Formula; Symmetry; Case; Theory; Optimized power factor S²σ for electron doping (directional mean, model calibrated on full matrix elements) [μW/(cm K²)]
β-GaSe; P63/mmc; carriers: electrons; a model fitted to full electron-phonon transport (PBEsol, on bands fitted to HSE06's); 7.9
Pb2TeI2; R-3m; carriers: electrons; a model fitted to full electron-phonon transport (PBEsol, on bands fitted to HSE06's, with spin-orbit coupling); 6.1